First-principles data

r2SCAN on HSE06 geometries run on m-HfO₂, niobium-for-hafnium substitution complexed with an oxygen vacancy, q = -2, S = 1/2, 4-fold coordinated O site with a mean Hf–O distance of 2.20 Å, approximate C1 symmetry finished: N↑ − N↓ summed over all Hf atoms = 0.02 electrons, N↑ − N↓ summed over all Nb atoms = 0.77 electrons, N↑ − N↓ summed over all O atoms = 0.20 electrons
r2SCAN on HSE06 geometries run on ordered Hf₀.₅Zr₀.₅O₂ in Pc, magnesium-for-hafnium substitution complexed with a tungsten-for-hafnium substitution, ferroelectric orthorhombic phase with alternating (001) planes of Hf and Zr, q = -1, S = 1/2, near-C1 symmetry finished: N↑ − N↓ summed over all Hf atoms = 0.01 electrons, N↑ − N↓ summed over all Mg atoms = 0.00 electrons, N↑ − N↓ summed over all O atoms = 0.21 electrons, N↑ − N↓ summed over all W atoms = 0.73 electrons, N↑ − N↓ summed over all Zr atoms = 0.04 electrons